Calculated properties

Formula, Space group, System, Method, Result
Au5NiSb, No. 123, lattice fixed to that of Au5NiAs, HSE, single-crystal elastic constant C33 175.6 GPa; single-crystal elastic constant C44 49.40 GPa; νH 0.425; isotropic aggregate VP 3.395 km s⁻¹
Fe5B2, No. 65, -, GGA-PBEsol, average volume per atom 9 Å³/atom